Computed values

| Formula | Symmetry | Functional | Remark | ΔE_mix vs. F-43m ZnO and F-43m CdO [meV atom⁻¹] |
|---|---|---|---|---|
| Zn3CdO4 | P-43m | HSE06 | doubtful: it includes the strain energy of another functional's geometry | 25.56 |
| zinc cadmium oxide (ZnCdO2) | P-4m2, tetragonal | WC | - | 20.17 |